DFT results

With HISS, we obtain for an O vacancy near the interface of HfO2 on GaAs(110) (2.0 Å into the amorphous HfO2 from interface 1, the upper (110) face of GaAs against HfO2, at a site bonded to 3 Hf) (remark: one site in one model; shallow levels aren't counted; a lower structure may be missing) a stable charge with the Fermi level at the VBM of GaAs of 2 e and a stable charge with the Fermi level at the CBM of GaAs of -2 e.

With HISS, we obtain for an As vacancy near the interface of pseudomorphic Al0.25Ga0.75As on GaAs(001) (2.1 Å into the Al0.25Ga0.75As from interface 1, at a site bonded to 1 Al + 3 Ga) (remark: one site in one model; shallow levels aren't counted) a stable charge with the Fermi level at the VBM of GaAs of 3 e and a stable charge with the Fermi level at the CBM of GaAs of -3 e.